Within r²SCAN, trigonal Th2N2Se (P-3m1) is found to have a crystallographic density D_x of 9.32 g/cm^3, an E_compound − E_competing phases of -305 meV/atom and an energy of cohesion of 7.00 eV per atom. Experimentally, it has a density of 9.43 g/cm³ (Ce2O2S type, X-ray density, X-ray diffraction). orthorhombic YNaSi (Cmcm) was studied in r2SCAN+rVV10, where its crystallographic density D_x equals 2.97 g/cm^3, its energy of cohesion equals 3.84 eV per atom and its total density of states (TDOS) at E_F equals 0.443 per eV per atom. Within r²SCAN, rhombohedral IrMg2H7 (R-3m) is found to have a crystallographic density D_x of 4.73 g/cm^3 and an energy of cohesion of 2.87 eV per atom. rhombohedral Cu3LaBa (R-3m) was studied in r²SCAN, where its crystallographic density D_x equals 5.88 g/cm^3, its E_compound − E_competing phases equals 1 meV/atom, its energy of cohesion equals 3.66 eV per atom and its total density of states (TDOS) at E_F equals 0.67 per eV per atom. Within r²SCAN, tetragonal YBa2O3F (P4/nmm) is found to have a crystallographic density D_x of 5.49 g/cm^3, an E_compound − E_competing phases of 7 meV/atom and an energy of cohesion of 5.98 eV per atom. trigonal ThN2H2 (P-3m1) was studied in r2SCAN+rVV10, where its crystallographic density D_x equals 6.69 g/cm^3 and its energy of cohesion equals 5.14 eV per atom. When ThN2H2 (R-3m) is measured, the density is 6.97 g/cm³ (powder, directly measured, not X-ray). Within r2SCAN+rVV10, orthorhombic Rh3La2BaSi3 (Pmmn) is found to have a crystallographic density D_x of 6.72 g/cm^3, an E_compound − E_competing phases of 64 meV/atom, an energy of cohesion of 5.65 eV per atom and a total density of states (TDOS) at E_F of 0.49 per eV per atom. Within r²SCAN, tetragonal Na2KPO4 (I-42m) is found to have a crystallographic density D_x of 2.70 g/cm^3 and an energy of cohesion of 4.60 eV per atom. Within r²SCAN, tetragonal Sn2Pt2La (P4/nmm) is found to have a crystallographic density D_x of 11.19 g/cm^3, an E_compound − E_competing phases of 15 meV/atom, an energy of cohesion of 5.34 eV per atom and a total density of states (TDOS) at E_F of 0.53 per eV per atom. tetragonal Ni2PrP2 (I4/mmm) was studied in r²SCAN, where its crystallographic density D_x equals 7.08 g/cm^3 and its total density of states (TDOS) at E_F equals 0.34 per eV per atom. Within GGA-PBE, orthorhombic ScSbTe (Cmcm) is found to have a crystallographic density D_x of 5.35 g/cm^3, an E_compound − E_competing phases of 151 meV/atom, an energy of cohesion of 3.82 eV per atom and a total density of states (TDOS) at E_F of 0.17 per eV per atom. NaTl2YF6 (Fm-3m) was studied in r²SCAN, where its crystallographic density D_x equals 6.17 g/cm^3, its E_compound − E_competing phases equals 41 meV/atom and its energy of cohesion equals 4.58 eV per atom. Within r²SCAN, monoclinic Li2SeO4·H2O (P21) is found to have a crystallographic density D_x of 2.60 g/cm^3, an E_compound − E_competing phases of 2 meV/atom and an energy of cohesion of 3.87 eV per atom. Experiment gives it a density of 2.56 g/cm³ (298 K). triclinic TiAu2PdO6 (P-1) was studied in rev-vdW-DF2, where its crystallographic density D_x equals 8.97 g/cm^3 and its E_compound − E_competing phases equals 143 meV/atom. triclinic Mo6MgS8 (P-1) was studied in r²SCAN, where its crystallographic density D_x equals 4.87 g/cm^3, its energy of cohesion equals 4.83 eV per atom and its total density of states (TDOS) at E_F equals 0.178 per eV per atom. Within r²SCAN, orthorhombic HgPb2F6 (Immm) is found to have a crystallographic density D_x of 8.30 g/cm^3, an E_compound − E_competing phases of 0 meV/atom and an energy of cohesion of 3.51 eV per atom.